rev-vdW-DF2 gives solid CH3NOSi (SMILES O=C=N[SiH3]) (molecular solid, space group: Pnma, formula units per primitive cell: 4) (remark: this method missed its lab check on differences between like compounds; probably too high, as the crystal has no thermal expansion or disorder; a very soft mode may overstate the entropy and pressure) a sublimation entropy at 298 K and 1 bar of 177 J/(mol K). r2SCAN gives an In atom (bonded to 4 O and 1 H; to 5 O without the defect; 2.04 Å from the defect) at an O vacancy holding one H (charge +1; as H on metal; the missing O was bonded to 1 In and 3 Zn; nearest metals Zn at 1.9 Å, Zn at 2.0 Å, In at 2.0 Å, Zn at 2.8 Å and Zn at 3.3 Å) in a-InGaZnO4 (remark: not checked against measurements; a learned potential made the glass; includes a lasting rearrangement of the glass; without the cell's charged background, about 0.2 eV higher per unit of positive charge; with the core hole its sign may differ) an initial-state In 1s binding-energy shift (relative to its element's mean in the defect-free film) of 0.41 eV and an initial-state In 1s binding-energy shift (relative to the same atom without the defect) of 0.49 eV. harmonic transition-state theory on RPBE//rev-vdW-DF2 predicts that CHC(ads) → C2(ads) + H(ads) on CoSi2(110) with mixed Co/Si termination has a log10 of the forward rate constant in s⁻¹ (200 °C) of 0.7, a log10 of the forward rate constant in s⁻¹ (300 °C) of 2.9, a log10 of the forward rate constant in s⁻¹ (400 °C) of 4.5 and a log10 of the backward rate constant in s⁻¹ (300 °C, per site at unit coverages) of 6.4. transition-state theory on optB88-vdW//r²SCAN+rVV10 predicts that the reaction [C2H5O]* + Hf(NMe2)4 → NMe2* + [C2H5O]Hf(NMe2)3 (Hf(NMe2)4 = tetrakis(dimethylamido)hafnium) at a full inhibitor layer of ethanol (bound by EtOH → C2H5O* + ½ H2; 4.7 per nm²) on clean Cu(111) surface (1.48 nm² supercell, gas pressure 10 Pa) (remark: not checked against measurements; from a constrained structure, not a true saddle; with estimated vibrations) has a Arrhenius activation energy of the reaction from the adsorbed state (250 °C) of 0.58 eV, a log10 of the rate constant of the reaction from the adsorbed state in s⁻¹ (250 °C) of 4.3 and a log10 of the reaction probability per collision (250 °C) of -7.9.